{"formula": "clean Ru(0001)", "case": "reaction RuO4 → RuO3* + O* at a full inhibitor layer of ethanol (bound by EtOH → C2H5O* + ½ H2; 5.7 per nm²), less one molecule per cell,, 1.57 nm² supercell", "xc": "rev-vdW-DF2//r2SCAN+rVV10", "remark": "not checked against measurements; other bonds change too; the inhibitors move aside, over an unknown barrier", "reaction energy (from the separated reactants to the adsorbed products) [eV]": -4.73}